PrGaTe2 [Cmcm, no. 63] | r2SCAN+rVV10 (remark: 4f moments left out) | net magnetic moment μ 0.00 Bohr magnetons per atom
Rb4P2Se9 [C2/c, no. 15] | AMSET without the carriers' screening of phonons (r2SCAN's bands fitted to HSE06's, with spin-orbit coupling) | μh (AMSET, 600 K) 0.0 cm² V⁻¹ s⁻¹ | (S²σ)_max for hole doping (AMSET, T = 600 K) 0.3 μW/(cm K²) | p-type Seebeck coefficient S (10¹⁹ cm⁻³, 600 K, AMSET) 545 μV/K | maximum p-type thermoelectric figure of merit at 600 K (assumed κL) 0.02 | second-best-axis μp at 600 K computed with AMSET 0.0 cm² V⁻¹ s⁻¹ | 1/τ_POP (holes, pure crystal, 600 K) 1248.9 per ps
tau-Nb2Co21B6 | r2SCAN | ΔHf -0.19 eV/atom
chalcopyrite LiAlTe2 | r2SCAN | r2SCAN-BTE κl ∥ a at room temperature 6.39 W m-1 K-1 | κ_lat,b (300 K, BTE, r2SCAN) 6.39 W m-1 K-1 | κL,c(300 K) from DFT (r2SCAN) + phonon BTE 8.63 W m-1 K-1 | phonon mean free path at which the normalized cumulative κL reaches 0.5 (BTE with r2SCAN, T = 300 K) 112.6 nm | average lattice thermal conductivity κL at room temperature without isotope scattering (Boltzmann transport equation, r2SCAN) 7.45 W m-1 K-1 | τ_4ph⁻¹/τ_tot⁻¹ for heat-carrying modes (r2SCAN-BTE, T = 300 K) 14.3 %
Ca3Rh4Ge4 [I-43m, no. 217] | r2SCAN | ρ 6.32 g/cm^3 | decomposition energy (negative if stable) 19 meV per atom | energy of cohesion 4.79 eV/atom | Fermi-level density of states 0.38 per eV per atom
MgAl2SiN4 [Pmn21, no. 31] | rev-vdW-DF2 | ΔHf -1.43 eV/atom
K3VO4 [I-42m, no. 121] | DD-r2SCANH | calculated electronic band gap 7.44 eV
Hf3TiC4 [R-3m, no. 166] | r2SCAN | hyperbolic bandwidth 0.00 eV | C*ab 4 | L* 71 | a* (redness/greenness) 2 | b* component in CIE L*a*b* color space 3 | minimum plasma energy over polarizations 3.68 eV
AgTeO3 [P21/m, no. 11] | r2SCAN | optical dielectric constant calculated with r2SCAN 5.02
Ba2PtCu [R3m, no. 160] | optB86b-vdW | net magnetic moment μ 0.00 Bohr magnetons per atom
CuCrSnS4 [Imma, no. 74], transition: Néel | r2SCAN fit to orders, Monte Carlo | T_N from exchange constants fitted to spin-configuration energies 91 K
SrAs2O6 [P-31m, no. 162] | TASK | calculated min. direct gap minus Eg (TASK mGGA) 0.28 eV